InZnCsAs2 in Pnma, No. 62, wavelength: 850, thickness: 1500, diameter: 30, bias: 3, gap: HSE06, bands: hse06 by AMSET (on HSE06's bands) => electron drift mobility in the photodiode 1708.3 cm²/Vs, μh (photodiode) 151.7 cm²/Vs
magnesium tin nitride in P4/m, No. 83, wavelength: 470, thickness: 500, diameter: 20, bias: 1.2, gap: HSE06, bands: semilocal by AMSET (on r2SCAN's bands) => electron drift mobility in the photodiode 820.8 cm²/Vs, μh (photodiode) 47.2 cm²/Vs
Sn2Sr3O7 in Cmc21, No. 36, wavelength: 193, thickness: 2000, diameter: 80, bias: 5, gap: G0W0, bands: semilocal by AMSET (on r2SCAN's bands) => electron drift mobility in the photodiode 52.5 cm²/Vs, μh (photodiode) 1.4 cm²/Vs
Bi2PbS4 in R-3m, No. 166, wavelength: 940, thickness: 800, diameter: 10, bias: 2.8, gap: HSE06, bands: hse06 by AMSET (on HSE06's bands) => electron drift mobility in the photodiode 130.5 cm²/Vs, μh (photodiode) 39.2 cm²/Vs
GaIn2ScCa2O8 in Pmc21, No. 26, wavelength: 193, thickness: 2000, diameter: 80, bias: 5, gap: HSE06, bands: semilocal by AMSET (on r2SCAN's bands) => electron drift mobility in the photodiode 125.6 cm²/Vs, μh (photodiode) 7.3 cm²/Vs
In2BiS4 in P4/nnc, No. 126, wavelength: 355, thickness: 2000, diameter: 80, bias: 5, gap: HSE06, bands: semilocal by AMSET (on r2SCAN's bands) => electron drift mobility in the photodiode 5.1 cm²/Vs, μh (photodiode) 3.5 cm²/Vs
In3As2P in I-4m2, No. 119, wavelength: 850, thickness: 1500, diameter: 30, bias: 3, gap: HSE06, bands: hse06 by AMSET (on HSE06's bands) => electron drift mobility in the photodiode 6532.0 cm²/Vs, μh (photodiode) 200.6 cm²/Vs
HgGe2O5 in Pbam, No. 55, wavelength: 355, thickness: 2000, diameter: 80, bias: 5, gap: HSE06, bands: semilocal by AMSET (on r2SCAN's bands) => electron drift mobility in the photodiode 239.6 cm²/Vs, μh (photodiode) 3.7 cm²/Vs
YMo2SbO9 in C2/c by AMSET (on r2SCAN's bands) => electron drift mobility in the photodiode 2.9 cm²/Vs, μh (photodiode) 0.7 cm²/Vs
PbAg6Br8 in Fm-3m, No. 225, wavelength: 266, thickness: 1200, diameter: 40, bias: 3, gap: HSE06, bands: semilocal by AMSET (on r2SCAN's bands) => electron drift mobility in the photodiode 39.3 cm²/Vs, μh (photodiode) 6.7 cm²/Vs
AgBS2 in I-42d, No. 122, wavelength: 355, thickness: 2000, diameter: 80, bias: 5, gap: HSE06, bands: semilocal by AMSET (on r2SCAN's bands) => electron drift mobility in the photodiode 158.0 cm²/Vs, μh (photodiode) 32.9 cm²/Vs
InGeSe3 in R-3, No. 148, wavelength: 470, thickness: 400, diameter: 20, bias: 0.8, gap: HSE06, bands: semilocal by AMSET (on r2SCAN's bands) => electron drift mobility in the photodiode 314.0 cm²/Vs, μh (photodiode) 26.6 cm²/Vs
Y16O21N2 in P1, No. 1, wavelength: 266, thickness: 1000, diameter: 30, bias: 2, gap: HSE06, bands: semilocal by AMSET (on r2SCAN's bands) => electron drift mobility in the photodiode 25.9 cm²/Vs, μh (photodiode) 5.2 cm²/Vs
PbAg3Li3Br8 in R3m, No. 160, wavelength: 266, thickness: 1200, diameter: 40, bias: 3, gap: HSE06, bands: semilocal by AMSET (on r2SCAN's bands) => electron drift mobility in the photodiode 19.7 cm²/Vs, μh (photodiode) 1.5 cm²/Vs
InZnKAs2 in Pnma, No. 62, wavelength: 850, thickness: 1500, diameter: 30, bias: 3, gap: HSE06, bands: hse06 by AMSET (on HSE06's bands) => electron drift mobility in the photodiode 1132.3 cm²/Vs, μh (photodiode) 110.7 cm²/Vs
CeCaAs2 in R-3m, No. 166, wavelength: 850, thickness: 1500, diameter: 20, bias: 2, gap: HSE06, bands: hse06 by AMSET (on HSE06's bands) => electron drift mobility in the photodiode 1.6 cm²/Vs, μh (photodiode) 45.3 cm²/Vs